MnFeCo2 (Imm2), (010) surface, 8.0 Å film by DFT-PBEsol (remark: doubtful) → electronic density of states near the Fermi level (within about 0.2 eV) 0.967 states/eV per atom
ordered K0.25Na0.75I (Pm-3m), sulfur-on-iodine substitution (next to 6 Na), 1 of 16 replaced by DFT-r2SCAN → lattice parameter a 6.612 Å, mean dopant–neighbour distance over the 6 closest atoms 3.069 Å, relative change in volume per atom -1.315 %
Mo4S3Se3Te2 (P3m1), Sb substituting for Mo (site 2 of 4), 8.33% Sb by DFT (LDA) (remark: doubtful) → total spin magnetic moment of the cell 0.058 Bohr magnetons, highest spin magnetic moment among all atomic sites 0.015 Bohr magnetons
GeSi2C2 (R3m) by SevenNet-l3i5 (machine-learned potential) → G_VRH 78.32 GPa, Young's modulus E in the Hill approximation 199.6 GPa, C11 247.8 GPa, C12 66.96 GPa, C13 92.87 GPa, C33 350.9 GPa
HfGe5N4O6 (Cm) by MACE-MPA-0+D3(BJ) (machine-learned potential) → K_0 154 GPa
Mg2Ge3O8 (100) (C2/m), d_slab = 9.7 Å by DFT-PBEsol → E_vac − E_VBM 5.53 eV
Cu2GaBSe4 (I-4) by DFT (LDA) (remark: without LO-TO splitting) → top zone-centre optical mode 552 1/cm
TiZr2N3 (P-3m1), neutral interstitial boron atom, 24-atom simulation cell by optB88-vdW → electronic density of states near the Fermi level (within about 0.4 eV) 0.372 states/eV per atom
Ta3Mo3C4Si2 (P-3m1), vanadium-on-molybdenum substitution (3-fold site), x_V = 16.7% by DFT-PBEsol → electronic density of states near the Fermi level (within about 0.4 eV) 0.567 states/eV per atom
alpha-cristobalite GeO2 (001) (P41212), d_slab = 9.0 Å by DFT-r2SCAN → E_vac − E_VBM 8.34 eV
layered hexagonal AlN (0001), d_slab = 6.3 Å by DFT (LDA) (remark: doubtful: it includes the strain energy of another functional's geometry) → specific surface energy 1.18 J m-2
In6N5P (P3m1), tin-on-indium substitution (site 1 of 6), x_Sn = 16.7% by DFT-PBE (remark: doubtful) → electronic density of states near the Fermi level (within about 0.4 eV) 0.184 states/eV per atom